First-principles data

formula & system & functional & shortest bond from adsorbate H to surface Cl [Å] \\
\hline
atomic H adsorbed on chlorinated monoclinic HfO2(-111), with 2.3 terminal Cl and 6.9 bridging Cl per nm² & coverage 0.76 per nm² & r²SCAN+rVV10 & 1.32 \\